Calculated properties

[DFT-r2SCAN] the Σ43 (335)[1-10] symmetric tilt grain boundary in bcc W (remark: not checked against measurements): work of separation = 5.56 J/m2
[DFT-PBEsol] the Σ35 (513)[11-2] symmetric tilt grain boundary in fcc Ir (remark: not checked against measurements): work of separation = 5.14 J/m2
[RPBE] Mo/O/Mo sandwich with bcc (001) leads and an O coverage of 15.1 atoms/nm², bottom layer named first, in-plane close-packed directions parallel (remark: the same calculation in r2SCAN missed its lab check; an idealized interface; a lower structure may exist): separation energy per unit area at the weakest plane = 1.58 J/m2
[RPBE] the Σ49 (9-14)[11-2] symmetric tilt grain boundary in fcc Cu (remark: not checked against measurements): work of separation = 1.96 J/m2
[RPBE] MnP-type NiSi(010)–S–MnP-type NiSi(010) junction with 7 S atoms per nm², bottom layer named first, in-plane close-packed directions parallel (remark: the same calculation in r2SCAN missed its lab check; an idealized interface): separation energy per unit area at the weakest plane = 0.32 J/m2
[DFT-PBEsol] Σ35 (513)[11-2] symmetric tilt grain boundary in fcc Rh (remark: not checked against measurements): work of separation = 4.48 J/m2
[DFT-r2SCAN] the Σ5 (001) twist grain boundary in L12 Al3Sc (remark: not checked against measurements; the cut leaves faces that lie above the crystal's plain ones): work of separation = 2.13 J/m2
[DFT-HSE06] the Σ13 (320)[001] symmetric tilt grain boundary in rock-salt MgO (remark: not checked against measurements): work of separation = 1.38 J/m2
[DFT-PBEsol] (41-52) twin in WC-type TaN (remark: not checked against measurements; a lower structure may exist): work of separation = 3.70 J/m2
[DFT-r2SCAN] the (32-53) twin boundary in hcp Zr (remark: not checked against measurements; r2SCAN puts another bulk phase lower; a lower structure may exist; may depend on the cell's size): work of separation = 3.04 J/m2
[DFT-PBEsol] Σ3 [1-10] symmetric tilt GB with (112) boundary plane in fcc Al (remark: not checked against measurements): work of separation = 1.80 J/m2
[DFT-PBEsol] the Σ3 (112)[1-10] symmetric tilt grain boundary in fluorite CoSi2 (remark: not checked against measurements; may include another fault beside the boundary; a lower structure may exist): work of separation = 3.69 J/m2
[DFT-PBEsol] the Σ33 (441)[1-10] symmetric tilt grain boundary in CsCl-type NiAl (remark: not checked against measurements): work of separation = 2.74 J/m2
[DFT-PBEsol] Σ37 (743)[-111] symmetric tilt grain boundary in bcc Ta (remark: not checked against measurements; the work of separation may be too high; may not be converged; may depend on the cell's size): work of separation = 5.06 J/m2
[RPBE] Σ13 (510)[001] symmetric tilt grain boundary in θ-CuAl2 (remark: not checked against measurements; a lower structure may exist): work of separation = 1.78 J/m2
[DFT-PBEsol] Σ37 (743)[-111] symmetric tilt grain boundary in CsCl-type RhAl (remark: not checked against measurements; the work of separation may be too high; may not be converged; may depend on the cell's size): work of separation = 3.54 J/m2
[DFT-PBEsol] (334)[1-10] symmetric tilt grain boundary in MoSi2 with the C11b structure (remark: not checked against measurements): work of separation = 3.32 J/m2
[DFT-PBEsol] Σ33 (441)[1-10] symmetric tilt grain boundary in rock-salt TiN (remark: not checked against measurements): work of separation = 3.96 J/m2
[DFT-r2SCAN] Σ43 (761)[-111] symmetric tilt grain boundary in diamond-cubic Si (remark: not checked against measurements; may depend on the cell's size): work of separation = 2.86 J/m2
[DFT-r2SCAN] the Σ9 (771)/(-5-57)[1-10] asymmetric tilt grain boundary in fcc Ag (remark: not checked against measurements; a lower structure may exist): work of separation = 1.60 J/m2
[DFT-r2SCAN] the (32-51) twin boundary in hcp Ru (remark: not checked against measurements): work of separation = 5.12 J/m2
[RPBE] Σ7 (41-50)[0001] symmetric tilt grain boundary in hcp Hf (remark: not checked against measurements; a lower structure may exist; the work of separation may be too high; may not be converged; may depend on the cell's size; the boundary is a wide layer): work of separation = 2.90 J/m2
[RPBE] bcc Mo(110)/fcc Cu(111) interface with 7.8 N atoms/nm², stacking from bottom to top, 11:14 coincidence cell, strain ≤ 1.7%, close-packed rows rotated by 4° from one crystal to the next (remark: the same calculation in r2SCAN missed its lab check; an idealized interface): separation energy per unit area at the weakest plane = 1.33 J/m2
[DFT-PBEsol] Σ11 (113) STGB with a [1-10] tilt axis in fcc Au (remark: not checked against measurements): work of separation = 2.27 J/m2